Simulation summary

PBEsol with the coupling to phonons gives intermetallic AcIr3Al2 (space group P6/mmm) a γ of 16.33 mJ/(mol K²).
PBEsol with the coupling to phonons predicts that BaPtIn2 (space group Cmcm) has a γ of 5.10 mJ/(mol K²).
PBEsol with the coupling to phonons predicts that intermetallic La6YTh (space group P3m1) has a γ of 73.33 mJ/(mol K²).
PBEsol with the coupling to phonons predicts that CuZrSiAs (space group P4/nmm) has a γ of 1.78 mJ/(mol K²).
PBEsol with the coupling to phonons predicts that B2 TlMg (space group Pm-3m) has a γ of 3.10 mJ/(mol K²).
PBEsol with the coupling to phonons gives CaPt3P (calcium platinum phosphide) (space group P4mm) a γ of 10.32 mJ/(mol K²).
PBEsol with the coupling to phonons gives SrPdSi3 (strontium palladium silicide) (space group I4mm) a γ of 5.52 mJ/(mol K²).
PBEsol with the coupling to phonons predicts that intermetallic ThBi (space group Fm-3m) has a γ of 5.70 mJ/(mol K²).
PBEsol with the coupling to phonons predicts that NbGeSb (space group P4/nmm) has a γ of 1.86 mJ/(mol K²).
PBEsol with the coupling to phonons predicts that intermetallic MgPt3 (space group Pm-3m) has a γ of 12.71 mJ/(mol K²).
PBEsol with the coupling to phonons predicts that Ca3GeN (space group Pm-3m) has a γ of 15.57 mJ/(mol K²).
PBEsol with the coupling to phonons gives LiTl (space group Pm-3m) a γ of 2.73 mJ/(mol K²).